{"formula": "P3Sr", "sg": "C2/m, #12", "xc": "r2SCAN", "hole mass (along b) [m_e]": 0.25, "hole mass (at 11° from the normal to the ab plane) [m_e]": 1.4, "hole mass (at 11° from a) [m_e]": 11}
{"formula": "BaIrO6Ti", "sg": "P312, #149", "xc": "r2SCAN", "hole mass (in the ab plane) [m_e]": 8.8, "hole mass (along c) [m_e]": 14}
{"formula": "Cd2Cl8CsV", "sg": "P-1, #2", "xc": "r2SCAN+U+rVV10", "hole mass (at 11° from [11−1]) [m_e]": 9.5, "hole mass (at 21° from the normal to the bc plane) [m_e]": 20}
{"formula": "CdCuF6Zn", "sg": "P-31c, #163", "xc": "r2SCAN", "hole mass (in the ab plane) [m_e]": 16}
{"formula": "Ba2Cs2O6Pu", "sg": "C2/m, #12", "xc": "r2SCAN", "hole mass (along b) [m_e]": 18, "hole mass (at 12° from a) [m_e]": 21, "hole mass (at 12° from the normal to the ab plane) [m_e]": 29}
{"formula": "YAg(SeO4)2", "sg": "R-3", "xc": "r2SCAN", "hole mass (in the ab plane) [m_e]": 3.8, "hole mass (along c) [m_e]": 47}
{"formula": "AlSbSr2Te5", "sg": "Cmc2_1, #36", "xc": "r2SCAN+rVV10", "hole mass (along a) [m_e]": 0.29, "hole mass (along c) [m_e]": 0.39, "hole mass (along b) [m_e]": 1.1}
{"formula": "Ca6Cl2IN3", "sg": "P-3m1, #164", "xc": "r2SCAN", "hole mass (in the ab plane) [m_e]": 1.8}